Simulation summary

- rhombohedral RbAlSbH (11-20) surface (R3m), 17.5 Å thick: PBEsol surface energy 0.39 J/m²
- rhombohedral Sc2InS (11-20) surface (R3m), 5.3 Å thick: HSE06 (remark: doubtful: it includes the strain energy of another functional's geometry) surface energy 1.09 J/m²
- tetragonal VPdAu (110) surface (I4mm), 5.8 Å thick: PBEsol surface energy 1.88 J/m²
- orthorhombic Pd2Ni (110) surface (Immm), 10.8 Å thick: HSE06 (remark: doubtful: it includes the strain energy of another functional's geometry) surface energy 1.00 J/m²
- tetragonal BaCrO4 (100) surface (I41/amd), 11.7 Å thick: PBEsol surface energy 0.23 J/m²
- InGaAsSb (Cm), (010) surface, 4.3 Å film: r2SCAN surface energy 0.41 J/m²
- rhombohedral Ti2TaNbC3 (11-20) surface (R3m), 6.2 Å thick: r2SCAN surface energy 3.34 J/m²
- KHI2 (I4/mcm), (100) surface, 7.9 Å film: r2SCAN surface energy 0.07 J/m²